Simulation summary

Fe3Pt2Pd5 (P4/mmm) by r²SCAN => spin polarisation near the Fermi level -48.00 %, largest spin moment on one atom 3.270 μB